rev-vdW-DF2//r2SCAN+rVV10 predicts that the reaction C5H7O2* + H* → Hacac at a full inhibitor layer of acetylacetone (enol) (bound by Hacac + OH* → C5H7O2* + H2O; 3.6 per nm²) on a-Al2O3 with an OH site density of 7.2 sites/nm² (1.11 nm² supercell) (remark: r2SCAN+rVV10 missed its lab check on layers' densities and losses; one patch of a glass that a learned potential made; the slab has a lower form) has a kinetic barrier of 1.21 eV, a reaction energy with products adsorbed of 0.60 eV, a reaction energy to the separated products of 1.03 eV and a desorption energy of the gaseous by-product of 0.43 eV. RPBE//r2SCAN+rVV10 gives the reaction O-Hf(NEtMe)3* + iPrOH → O-Hf(NEtMe)2(OiPr)* + HNEtMe (co-reactant's ligand exchange; following O-H* + Hf(NEtMe)4 → O-Hf(NEtMe)3* + HNEtMe; the grafted Hf is bonded to one O and one OH of the surface) on SiO2(101) surface (α-cristobalite) bearing 4.9 OH/nm² as single silanols (1.63 nm² surface cell) (remark: r2SCAN+rVV10 missed its lab check on barriers; the saddle covers only part of the step) a forward reaction barrier from the adsorbed state of 0.58 eV, an apparent barrier referenced to separated reactants of 0.42 eV, a reverse activation energy from the adsorbed products of 0.46 eV and an overall reaction barrier, maximum energy rise from any state to a subsequent state, including product desorption of 0.58 eV. optB88-vdW//r2SCAN+rVV10 predicts that the reaction [C6H6N]* + RuCp2 → C5H5* + [C6H6N]Ru(C5H5) (RuCp2 = bis(cyclopentadienyl)ruthenium) at a full inhibitor layer of aniline (bound by aniline → C6H6N* + ½ H2; 4.5 per nm²) on pristine (100) surface of TiN (1.78 nm² supercell) (remark: not checked against measurements; from a constrained structure, not a true saddle; its electronic state is in doubt) has a transition-state energy relative to the adsorbed state of 4.99 eV. ωB97M-V//r2SCAN+rVV10 predicts that the reaction N-H* + SiH3(NSi2H6) → N-SiH3* + disilazane on amorphous Si3N4, surface groups: 4.3 NH2/nm² + 4.3 NH/nm² (1.16 nm² supercell) (remark: r2SCAN+rVV10 missed its lab check on barriers; its edge-sharing tetrahedra may be unusually reactive; one patch of a glass that a learned potential made; the slab has a lower form) has a transition-state energy relative to the adsorbed state of 1.12 eV and a transition-state energy referenced to the reactants at infinite separation of 0.34 eV. HSE06-D3(BJ)//r2SCAN+rVV10 predicts that the reaction SiH2Cl2(g) → SiHCl2* + H* (dissociative adsorption) at the two atoms of one dimer (bare Ge and bare Ge) on clean Si0.75Ge0.25(001)-(2×1) surface of a layer commensurate with the silicon lattice (−1.0% in-plane strain) (2.36 nm² surface cell) (remark: r2SCAN+rVV10 missed its lab check on barriers; one random arrangement of the alloy) has a forward reaction barrier from the adsorbed state of 0.67 eV, an apparent barrier referenced to separated reactants of 0.05 eV, a reverse activation energy of 2.00 eV and an overall reaction barrier, maximum energy rise from any state to a subsequent state of 0.67 eV. ωB97M-V//r2SCAN+rVV10 gives the etch step (*Si)SiF3 + HF(g) → *SiH + SiF4(g) (HF breaking the last Si-Si back bond; once the site has reacted with 2 F2) on F-terminated Si(100)-(2×1), one F per dimer atom (1.18 nm² surface cell) (remark: r2SCAN+rVV10 missed its lab check on barriers) an intrinsic barrier from the adsorbed state of 1.68 eV, an energy of the TS referenced to the separated reactants of 1.41 eV, a reverse activation energy from the adsorbed products of 3.29 eV and an overall activation energy with desorption included, taken as the largest climb from any state to a later one of 1.68 eV. RPBE//r2SCAN+rVV10 gives the reaction C3H8(g) → CH(CH3)2* + H* (dissociative adsorption; CH(CH3)2 goes to the Si atom and H to the C atom) at an atom of a step's edge and a top atom bonded to it (bare C and bare Si) on otherwise H-passivated 4H-SiC(0001) surface with bilayer-high steps (2.62 nm² surface cell) (remark: r2SCAN+rVV10 missed its lab check on barriers) a forward reaction barrier from the adsorbed state of 1.43 eV, an apparent barrier referenced to separated reactants of 1.60 eV, a reverse activation energy of 3.34 eV and an overall reaction barrier, maximum energy rise from any state to a subsequent state of 1.60 eV. rev-vdW-DF2//r2SCAN+rVV10 predicts that the reaction SiH4(g) → SiH3* + H* (dissociative adsorption; SiH3 goes to the Ge atom and H to the Si atom) at two bonded surface atoms (bare Si and bare Ge) on H-covered Si(110) surface, apart from the reacting sites (1.25 nm² surface cell) (remark: r2SCAN+rVV10 missed its lab check on barriers) has a forward reaction barrier from the adsorbed state of 0.51 eV, an apparent barrier referenced to separated reactants of 0.19 eV, a reverse activation energy of 1.95 eV and an overall reaction barrier, maximum energy rise from any state to a subsequent state of 0.51 eV. r2SCAN+rVV10 predicts that the reaction Si-OH + NH3 → Si-NH2 + H2O of one molecule with one Si-OH bond in amorphous SiO2 with one OH group to six Si (modelled as Si36O75H6) (at one 1.61 Å bond picked for a low transition state, with the attacked Si bonded to 4 O, and the leaving O to 1 H and 1 Si at an angle of 125° to the bond) (remark: barely checked against measurements; the glass is a bond-switching model; other bonds change too; probably about 0.2 eV too low, to judge by coupled cluster on molecules; includes the molecule's move from another atom, where it may react more easily) has an Ea (from the molecule's lowest state next to the bond) of 1.22 eV. r2SCAN+rVV10 predicts that the reaction Si-N + H2O → Si-OH + H-N of one molecule with one Si-N bond in a-Si4O5N2 (mean from a sample of 3 typical bonds) (remark: barely checked against measurements; a learned potential made the glass; probably about 0.2 eV too low, to judge by coupled cluster on molecules; at some sites the attacked bond doesn't fully break; at some sites a higher saddle may lie on the way; at some sites it includes the molecule's move from another atom, where it may react more easily) has an Ea (from the molecule's lowest state next to the bond) of 1.92 eV. HSE06-D3(BJ)//r2SCAN+rVV10 predicts that the reaction 2 As (top layer) → As2(g) + a dimer vacancy (desorption of a group V dimer) at the two atoms of one dimer (bare As and bare As) on otherwise bare Si(001)-2×1 surface with a full top layer of As atoms (2.36 nm² surface cell) (remark: not checked against measurements; for the first to leave a perfect terrace; its electronic state is in doubt; no saddle was found) has an activation energy barrier (Ea) of 6.96 eV. optB88-vdW//r2SCAN+rVV10 predicts that the reaction [C6H5N]H* + RuO4 → [C6H5N]ORuO2(OH)* at a full inhibitor layer of aniline (bound by aniline → C6H6N* + ½ H2; 5.4 per nm²), less one molecule per cell, on clean Cu(111) (1.48 nm² supercell) (remark: not checked against measurements; the adsorbed precursor is ionized, so this holds only at about one per cell) has a transition-state energy relative to the adsorbed state of 0.91 eV. HSE06-D3(BJ)//r2SCAN+rVV10 gives the reaction C5H13O3Si* + H2 → C5H14O3Si + H* at a full inhibitor layer of trimethoxy(propyl)silane (bound by Si(nPr)(OMe)3 + H* → SiC5H13O2* + CH4O; 2.5 per nm²) on a-HfO2 with an OH site density of 6.7 sites/nm² (1.19 nm² supercell) (remark: r2SCAN+rVV10 missed its lab check on layers' densities and losses; a higher saddle may lie on the way; an approximate top, which may be no true saddle; an unconfirmed saddle; one patch of a glass that a learned potential made; the reference surface relaxed to a lower form; the saddle may be that of another motion) a transition-state energy relative to the adsorbed state of 1.56 eV and a transition-state energy referenced to the reactants at infinite separation of 1.50 eV. r2SCAN+rVV10 predicts that the reaction Ru(EtCp)(NC4H4) → C11H12NRu* + H* (by C-H scission; Ru(EtCp)(NC4H4) = (ethylcyclopentadienyl)(pyrrolyl)ruthenium) on bare Co(0001) (0.84 nm² cell) (remark: this method missed its lab check on barriers; a higher saddle may lie on the way; crowded by its periodic images; the adsorbed molecule has a nearly broken bond) has a transition-state energy relative to the adsorbed state of 1.29 eV. HSE06-D3(BJ)//r2SCAN+rVV10 gives the reaction C5H13O3Si* + H2O → C5H14O3Si + OH* at a full inhibitor layer of trimethoxy(propyl)silane (bound by Si(nPr)(OMe)3 + H* → SiC5H13O2* + CH4O; 2.0 per nm²) on a-TiO2 with an OH site density of 4.1 sites/nm² (1.46 nm² supercell) (remark: r2SCAN+rVV10 missed its lab check on layers' densities and losses; one patch of a glass that a learned potential made; the reference surface relaxed to a lower form) a transition-state energy relative to the adsorbed state of 1.34 eV, a transition-state energy referenced to the reactants at infinite separation of 0.54 eV, an energy change of reaction from isolated reactants to adsorbed products of 0.28 eV, an energy of the separated products relative to the separated reactants of 1.51 eV and a desorption energy of the gaseous by-product of 1.23 eV. optB88-vdW//r2SCAN+rVV10 gives the reaction Hf(NMe2)4 → Hf(NMe2)3* + NMe2* (Hf(NMe2)4 = tetrakis(dimethylamido)hafnium) on clean CoSi2(111) terminated by a Si-Co-Si trilayer (1.10 nm² supercell) (remark: r2SCAN+rVV10 missed its lab check on barriers; crowded by its periodic images) a transition-state energy relative to the adsorbed state of 0.56 eV and a transition-state energy referenced to the reactants at infinite separation of -2.52 eV. rev-vdW-DF2//r2SCAN+rVV10 gives the etch step (*Ge)(*GeH)2GeH + H2O(g) + H2O(g) → (*GeH)2GeH(OH) + *GeH + H2O(g) (H2O breaking the Ge-Ge back bond, with a second H2O as the proton's relay) on H-terminated Ge(110) (one H per surface Ge atom) (1.36 nm² surface cell) (remark: r2SCAN+rVV10 missed its lab check on barriers) a ΔE‡ relative to the adsorbed reactants of 1.58 eV, a ΔE‡ measured from the separated reactants of 1.09 eV and a reverse activation energy relative to the adsorbed products of 0.62 eV. r2SCAN+rVV10 gives the reaction Si-CH3 + HF → Si-F + CH4 of one molecule with one Si-CH3 bond in amorphous SiC:H dielectric whose H atomic fraction is 42% (represented by Si40C44H60) (for the bond with the lowest-energy transition state found) (remark: barely checked against measurements; the glass is a bond-switching model; probably about 0.2 eV too low, to judge by coupled cluster on molecules) an Ea (from the molecule's lowest state next to the bond) of 1.60 eV. HSE06-D3(BJ)//r2SCAN+rVV10 with a ωB97M-V cluster correction predicts that the reaction Sn (second layer) + Ge (top layer) → Sn (top layer) + Ge (second layer) (direct exchange between the top two layers; the two bonded atoms swap places directly, with no adatom or vacancy to help) on H-terminated Ge(001)-(2×1) (2.56 nm² surface cell) (remark: not checked against measurements) has an activation energy barrier (Ea) of 3.30 eV, a reverse activation energy of 3.25 eV and an overall reaction barrier, maximum energy rise from any state to a subsequent state of 3.30 eV. HSE06-D3(BJ)//r2SCAN+rVV10 gives the reaction H(g) + H* → H2(g) (abstraction by a radical) at a surface N atom on H-covered GaN(000-1) (H on three top atoms in four, 1.05 nm² cell) (remark: r2SCAN+rVV10 missed its lab check on barriers) a forward reaction barrier from the adsorbed state of 0.45 eV, an apparent barrier referenced to separated reactants of 0.42 eV, a reverse activation energy from the adsorbed products of 0.19 eV and an overall reaction barrier, maximum energy rise from any state to a subsequent state, including product desorption of 0.45 eV. r2SCAN+rVV10 predicts that the etch step *In + *PH + HF(g) + HF(g) → *In-F + *PH-H + HF(g) (HF splitting its H-F bond over In and PH, with a second HF as the proton's relay) on InP(100)-(2×2), ending in P dimers with one H each (1.39 nm² cell) (remark: not checked against measurements) has an intrinsic barrier from the adsorbed state of 0.76 eV, an energy of the TS referenced to the separated reactants of -0.29 eV and an ETS − E_intermediate for the reverse step of 0.94 eV. rev-vdW-DF2//r2SCAN+rVV10 gives the reaction O-H* + SnI4 → O-SnI3* + HI (first ligand exchange) on hydroxylated wurtzite ZnO(0001) with 5.6 bridging OH/nm² (1.08 nm² surface cell) (remark: r2SCAN+rVV10 missed its lab check on barriers; the polar slab has an unscreened field) an activation barrier relative to an intermediate of 2.10 eV, an apparent barrier referenced to separated reactants of -0.82 eV, a reverse activation barrier with an intermediate as starting state of 0.86 eV and an overall reaction barrier, maximum energy rise from any state to a subsequent state, including product desorption of 2.15 eV. rev-vdW-DF2//r2SCAN+rVV10 gives the reaction Ru(PhEt)(Et-chd) → Ru(PhEt)* + Et-chd (Ru(PhEt)(Et-chd) = (1-ethyl-1,4-cyclohexadiene)(ethylbenzene)ruthenium) on AlN(0001), with NH2 on three in four of the top Al atoms and NH3 on the rest (1.00 nm² cell) (remark: r2SCAN+rVV10 missed its lab check on barriers; a lower path may exist; crowded by its periodic images; from a constrained structure, not a true saddle; the polar slab has an unscreened field) a transition-state energy relative to the adsorbed state of 2.17 eV. RPBE//r2SCAN+rVV10 gives the reaction Mo(CO)6 → Mo(CO)5* + CO* (dissociative adsorption) on clean Mo(110) (1.12 nm² surface cell) (remark: r2SCAN+rVV10 missed its lab check on barriers; a higher saddle may lie on the way; the saddle covers only a later part of the step) a reaction barrier referenced to the starting point of the path of 0.01 eV, an apparent barrier referenced to separated reactants of -2.20 eV and a reverse activation energy of 0.26 eV. rev-vdW-DF2//r2SCAN+rVV10 predicts that the reaction Si(OH)(OtBu)3 → Si(OtBu)3* + OH* (Si(OH)(OtBu)3 = tris(tert-butoxy)(hydroxy)silane) on clean Ru(0001) (1.01 nm² supercell) (remark: r2SCAN+rVV10 missed its lab check on barriers; a lower path may exist; crowded by its periodic images) has a transition-state energy relative to the adsorbed state of 0.95 eV and a transition-state energy referenced to the reactants at infinite separation of -0.44 eV. RPBE//r2SCAN+rVV10 gives the etch step *PtF2 + *F → PtF3(g) (the Pt is an adatom, and takes F from the terrace) on Pt(111) with 0.9 F per nm² on its terrace (1.07 nm² cell) (remark: not checked against measurements; its electronic state is in doubt) a forward activation energy of 0.65 eV and a reverse activation energy from the adsorbed products of 1.16 eV. r2SCAN+rVV10 gives the reaction C5H13O2Si* → C3H7* + C2H6O2Si* at a full inhibitor layer of trimethoxy(propyl)silane (bound by Si(nPr)(OMe)3 → SiC5H13O2* + CH2O* + ½ H2; 2.0 per nm²) on clean W(110) (1.48 nm² supercell) (remark: this method missed its lab check on layers' densities and losses; an unconfirmed saddle) a kinetic barrier of 1.35 eV. ωB97M-V//r2SCAN+rVV10 gives the reaction N-H* + Hf(NEtMe)4 → N-Hf(NEtMe)3* + HNEtMe (Hf(NEtMe)4 = tetrakis(ethylmethylamido)hafnium) on amorphous Si2N2O (1.7 NH2/nm², 3.4 OH/nm², 3.4 NH/nm²) (1.18 nm² supercell) (remark: r2SCAN+rVV10 missed its lab check on barriers; crowded by its periodic images; its edge-sharing tetrahedra may be unusually reactive; one patch of a glass that a learned potential made; the slab has a lower form) a transition-state energy relative to the adsorbed state of 0.44 eV and a transition-state energy referenced to the reactants at infinite separation of -0.97 eV. HSE06-D3(BJ)//r2SCAN+rVV10 gives the reaction Si2H6(g) → Si2H5* + H* (dissociative adsorption) at the two atoms of one dimer (bare Si and bare Si) on clean Si(001)-(2×1) surface with one Sb substituted just below the reaction site (2.36 nm² surface cell) (remark: r2SCAN+rVV10 missed its lab check on barriers; its electronic state is in doubt) a forward reaction barrier from the adsorbed state of 0.41 eV, an apparent barrier referenced to separated reactants of -0.37 eV, a reverse activation energy of 2.20 eV and an overall reaction barrier, maximum energy rise from any state to a subsequent state of 0.41 eV. ωB97M-V//r2SCAN+rVV10 gives the etch step *ZrBr + HBr(g) → *ZrBr-Br + H (on 1 O) (HBr splitting its H-Br bond; once the site has reacted with 1 HBr) on bare (-111) surface of monoclinic ZrO2 (1.33 nm² surface cell) (remark: not checked against measurements; a barrierless path may exist; a higher saddle may lie on the way; the saddle covers only a later part of the step) an activation energy from an intermediate of 0.30 eV and an energy of the TS referenced to the separated reactants of -0.39 eV. optB88-vdW//r2SCAN+rVV10 gives the reaction Hf(OiPr)4 → Hf(OiPr)3* + OiPr* (with further changes of bonds; Hf(OiPr)4 = tetraisopropoxohafnium) on bare TiSi2(001) in the C54 phase (1.57 nm² supercell) (remark: r2SCAN+rVV10 missed its lab check on barriers; a higher saddle may lie on the way; a lower path may exist; includes a rearrangement of the surface; other bonds change too; the slab has a lower form) a transition-state energy relative to the adsorbed state of 0.70 eV.